Task: estimate the r²SCAN result for ZnAs in Pbca.
Answer: first-step mass loss due to As release 17.8 %

Q: What does r²SCAN give for the (411) surface of NbRh4Pt4 in I4/mmm?
A: The work function is 4.97 eV.